DFT results

Task: estimate the r²SCAN result for a Ga atom (bonded to 5 O; 3.85 Å from the defect) at an O vacancy holding one H (charge -1; as H on metal; the missing O was bonded to 1 In, 1 Ga and 2 Zn; nearest metals Zn at 1.9 Å, Ga at 1.9 Å, In at 2.3 Å, Zn at 2.4 Å and Ga at 3.5 Å) in reduced-density amorphous InGaZnO4 (ρ = 5.53 g cm⁻³) (remark: such values missed their lab check; a learned potential made the glass; it may ionize in a larger cell; metals trap two of the electrons, and in HSE06 such forms are almost never as stable as charge +1).
Answer: quadrupole coupling C_Q of ⁷¹Ga 8.5 MHz and field-gradient asymmetry η 0.22